Simulation summary

Within r²SCAN+D3(BJ)-ATM, Hf₄S₆Se₄Sn (space group P3m1, No. 156) is found to have a formation energy of -1.51 eV/atom. Within DFT-HSE06, CdLaYZn (space group P4mm, No. 99) is found to have a formation energy of -0.38 eV/atom.